Computed values

orthorhombic V₂Al₃ in Cmcm, orthorhombic was studied in PET-MAD-S 1.6 (machine-learned potential), where its formation enthalpy equals -0.15 eV/atom.
Within BEEF-vdW, orthorhombic FeGeOSe in Pca2₁, orthorhombic (remark: not the ground state) is found to have a formation enthalpy of -0.57 eV/atom.
Within r2SCAN+rVV10, ScNi2Pt2Au in Imm2 is found to have a formation enthalpy of -0.57 eV/atom.
Within r2SCAN+rVV10, Sc3SnO in P4/mbm is found to have a formation enthalpy of -1.70 eV/atom.
Experiment gives Zn2SiO4 (R-3) a formation enthalpy of -1636.7 kJ/mol (298 K). tetragonal Zn₂SiO₄ (zinc orthosilicate) in I-42d, tetragonal was studied in WC (remark: doubtful: it includes the strain energy of another functional's geometry), where its formation enthalpy equals -2.06 eV/atom.
Within TM, cubic SrCaPtAu in F-43m, cubic (remark: doubtful: it includes the strain energy of another functional's geometry) is found to have a formation enthalpy of -0.59 eV/atom.
Within GGA-PBEsol, hexagonal SrAs₂O₆ in P6₃/mcm, hexagonal is found to have a formation enthalpy of -1.87 eV/atom.
monoclinic InAlGa₂P₃Sb in Pm, monoclinic was studied in r²SCAN, where its formation enthalpy equals -0.39 eV/atom.
Within vdW-DF, ScPd7Ga2 in I4/mmm (remark: doubtful: it includes the strain energy of another functional's geometry) is found to have a formation enthalpy of -0.57 eV/atom.
tetragonal Mg₃RhAg₂ in P4/mmm, tetragonal was studied in WC (remark: doubtful: it includes the strain energy of another functional's geometry), where its formation enthalpy equals -0.34 eV/atom.
monoclinic TiMo₂NbTe₇Se in Pm, monoclinic was studied in optB88-vdW (remark: doubtful: it includes the strain energy of another functional's geometry), where its formation enthalpy equals -0.39 eV/atom.
monoclinic ordered Ba₀.₅Sr₁.₅Cu in C2/m, monoclinic was studied in PET-OMat-S (machine-learned potential), where its formation enthalpy equals -0.06 eV/atom.
Within SevenNet-0 (machine-learned potential), tetragonal Sr₄Au₂N in I4/mmm, tetragonal is found to have a formation enthalpy of -0.70 eV/atom.
Within GGA-PBEsol, monoclinic CdHg₃Mg₄S₂Se₆ in Cm, monoclinic is found to have a formation enthalpy of -0.76 eV/atom.
Within vdW-DF-cx, tetragonal BaAu₂F₁₂ in P-4m2, tetragonal is found to have a formation enthalpy of -1.63 eV/atom.
Within r²SCAN, MgSc4AgZn2 in R-3m is found to have a formation enthalpy of -0.28 eV/atom.
tetragonal ordered Cd₀.₇₅Zn₀.₂₅Te in I-42m, tetragonal was studied in vdW-DF-cx, where its formation enthalpy equals -0.30 eV/atom.
Within RPA@r2SCAN, Ta3VB4 in Cm is found to have a formation enthalpy of -0.83 eV/atom.
Within vdW-DF-C09, monoclinic Zr₄Ti₄Cu₃Ag in Cm, monoclinic (remark: doubtful: it includes the strain energy of another functional's geometry) is found to have a formation enthalpy of -0.09 eV/atom.
Within LDA, tetragonal SrIrSi in P4/nmm, tetragonal (remark: doubtful: it includes the strain energy of another functional's geometry) is found to have a formation enthalpy of -0.76 eV/atom.
Ti4N in Cmmm was studied in r2SCAN-L (remark: doubtful: it includes the strain energy of another functional's geometry), where its formation enthalpy equals -0.82 eV/atom.
Within r²SCAN, tetragonal Sc₄Zn in I4/mmm, tetragonal is found to have a formation enthalpy of -0.14 eV/atom.
Within MS-PBEl, monoclinic Ti₃NbAl₈ in Cm, monoclinic (remark: doubtful: it includes the strain energy of another functional's geometry) is found to have a formation enthalpy of -0.42 eV/atom.
Within r²SCAN, tetragonal TaIr₂ in I4₁/amd, tetragonal is found to have a formation enthalpy of -0.72 eV/atom.